DFT results

* trigonal intermetallic Mo2NiCo (space group P3m1, No. 156): r²SCAN density of electronic states g(E) within roughly 0.2 eV on either side of the Fermi level 0.918 states/eV per atom, Fermi velocity averaged over the Fermi surface 3.484 10⁵ m/s, degree of spin polarisation around EF -13.77 %, maximum local spin moment 1.583 μ_B
* cubic intermetallic ZrLi (space group Pm-3m, No. 221), lattice parameters set to ZrRu values: SCAN density of electronic states g(E) within roughly 0.2 eV on either side of the Fermi level 0.914 states/eV per atom, Fermi velocity averaged over the Fermi surface 3.613 10⁵ m/s